HSE06 run on N1 O1 Sb1 (I2_12_12_1) finished: calculated lowest direct bandgap = 2.957 eV, directionally averaged hole effective mass (harmonic mean) = 3.642 m_0
PET-OMAD-S (machine-learned potential) run on Al1 Pb1 Ta4 (I422) finished: formation enthalpy = 0.29 eV atom⁻¹
optB88-vdW run on As1 B4 N1 P2 (P3m1) finished: formation enthalpy = -0.14 eV atom⁻¹
r2SCAN run on Ge2 Nb3 Si1 V3 (P-62m) finished: magnetic moment per atom = 0.42 μB per atom
PBEsol run on Na4TaNb3N8 (P-4) finished: effective mass of electrons = 0.66 m_0
r2SCAN+rVV10 run on PbMgSe2 (Amm2), on the lattice of PbCdSe2 finished: calculated energy gap = 0.92 eV
mBEEF run on Au2 P2 Sr1 (I4/mmm), lattice fixed to that of SrNi2P2 finished: average DOS within approximately ±0.2 eV of the Fermi level = 0.315 states/eV per atom
r2SCAN+D3(BJ) run on Se1 Te2 (P-3m1) finished: density ρ = 6.561 g/cc, mean distance to the closest neighbouring atom = 3.046 Å, unit-cell parameter a = 4.162 Å, length of lattice vector c = 5.639 Å, minimum pair distance r_min around Te sites = 3.042 Å
PET-OMAD-S+D3(BJ) (machine-learned potential) run on K1 P1 Sr1 (P4/nmm) finished: formation enthalpy = -0.74 eV atom⁻¹
EAM (force field) run on Co3 Cu4 Ti3 (P3m1) (remark: doubtful: it relaxed to a cell whose proportions differ from the given one's by over 8%) finished: frequency of the lowest Γ-point optical mode (negative values denote imaginary frequencies) = 33.18 1/cm
HISS run on Ag7 Nb1 (Fm-3m) finished: calculated energy gap = 0.00 eV
TPSS run on ruthenium monophosphide (RuP) (Pnma) finished: average DOS within approximately ±0.2 eV of the Fermi level = 0.546 states/eV per atom
r2SCAN run on Mg2 Mo1 O5 (Cmcm), pressurized to 10 GPa finished: directionally averaged hole effective mass (harmonic mean) = 1.586 m_0
BLYP run on Cu3 Ta2 (I4/mmm) (remark: doubtful: it includes the strain energy of another functional's geometry) finished: formation enthalpy = 0.13 eV atom⁻¹
r2SCAN run on cubic rubidium hexaiodotellurate finished: mean atomic volume = 45.3 Å^3/atom
PBEsol run on Ag1 Ga5 Ru4 (P4/mmm) finished: frequency of the lowest Γ-point optical mode (negative values denote imaginary frequencies) = 51.17 1/cm
MS2 run on rock-salt HgO (Fm-3m) finished: average DOS within approximately ±0.2 eV of the Fermi level = 0.390 states/eV per atom, mean magnitude of the group velocity on the Fermi surface = 3.173 10⁵ m/s
CAM-B3LYP run on C2H4FNS (P-1) finished: calculated energy gap = 7.06 eV
rVV10 run on C12H24N2Se2 (P-1) finished: formation enthalpy = -0.16 eV atom⁻¹
r2SCAN run on C6 Ti5 V1 (C2/m), under biaxial strain of +0.75% in the (100) plane finished: mean atomic volume = 10.0 Å^3/atom
HSE06 run on alpha-cristobalite germania finished: calculated lowest direct bandgap = 5.552 eV; vs experimental value: GeO2 (rutile, P42/mnm): band gap = 4.68 eV
vdW-DF-cx run on B3 hafnium mononitride (remark: doubtful: it includes the strain energy of another functional's geometry) finished: relative total energy (P63/mmc phase taken as zero) = 353.0 meV atom⁻¹
HSE06 run on In2SnS5 (P1) finished: effective mass of electrons = 0.31 m_0
r2SCAN run on Ir1 Te3 Y4 (Cmmm) finished: average DOS within approximately ±0.2 eV of the Fermi level = 0.664 states/eV per atom